According to RPBE, the (11-20) surface of Ga2AlP2As (P3m1) (9.8 Å film) (remark: doubtful: it includes the strain energy of another functional's geometry) has a surface formation energy of 0.64 J m-2. At the DFT-PBE level, sodium bismuth sulfide(11-20) surface (R-3m, #166) (4.1 Å film) shows a surface formation energy of 0.24 J m-2. At the DFT-PBE level, RuNiAl₃(100) surface (I4mm, #107) (7.6 Å film) (remark: doubtful: it includes the strain energy of another functional's geometry) shows a surface formation energy of 2.27 J m-2. According to PBE+D2, MgScAlO₄(11-20) surface (R3m, #160) (8.2 Å film) (remark: doubtful: it includes the strain energy of another functional's geometry) has a surface formation energy of 1.51 J m-2.